DFT results

bare tungsten(110), (diisopropylamino)silane adsorbed on a full inhibitor layer of aniline (bound by aniline → C6H6N* + ½ H2; 2.7 per nm²), less one molecule per cell,, slab cell with a surface area of 1.48 nm² by r2SCAN+rVV10 => shortest distance from the molecule's Si to the surface's W 2.48 Å, Δz of the precursor's Si from the undisturbed layer's top heavy atom, positive above it -0.5 Å, Q_Bader(adsorbate) -0.83 e